compound; symmetry; case; theory; computed band-gap energy [eV]
InGaAlP3; P3m1, #156; +3.6% shear strain between [1-100] and [0001]; HSE06@PBE; 1.7
Ta2VNbO10; Amm2; at 15 GPa; PBE0; 4.1